a-InGaZnO₄ (low density, 4.75 g/cc), Ga atom (with a share of the trapped electrons; neighbours O at 1.83, 1.88 and 1.88 Å; nearest metal In at 2.74 Å; 6.31 Å from the defect) at interstitial H (charge -1; as a hydroxyl; nearest metals In at 2.7 Å, In at 2.8 Å, In at 2.8 Å, Ga at 2.8 Å and Ga at 2.9 Å)
functional: r²SCAN
remark: such values missed their lab check; a learned potential made the glass; it may ionize in a larger cell; metals trap two of the electrons, and in HSE06 such forms are almost never as stable as charge +1; includes a lasting rearrangement of the glass
⁷¹Ga quadrupole coupling C_Q (eQV_zz/h): -20.9 MHz
electric field gradient asymmetry parameter: 0.62